Simulation summary

| crystal | space group | functional | result |
|---|---|---|---|
| 2H-LiTaS₂ | P6₃/mmc | r²SCANh | calculated bandgap 1.2 eV |
| orthorhombic Ba₂CuS₃(001) surface | Immm | r²SCAN | work function φ 3.0 eV |
| monoclinic Th₅Pd₂ | C2/c | r²SCAN | ΔEf -0.4 eV/atom |
| trigonal Zn₅Te₄Se | P3m1 | r²SCAN+rVV10, harmonic | lowest zone-center optical phonon frequency from r2SCAN (imaginary modes shown as negative) 18 1/cm; highest Γ-point phonon frequency without LO-TO splitting (r2SCAN) 231 1/cm; lowest r2SCAN vibrational frequency among modes that double the unit cell (negative for an imaginary mode) 9 1/cm; softest unstable phonon frequency calculated with the r2SCAN functional (negative, or 0 if there is none) 0 1/cm; r²SCAN maximum phonon frequency ω_max 232 1/cm; ⟨ωph⟩ (r2SCAN) 132 1/cm |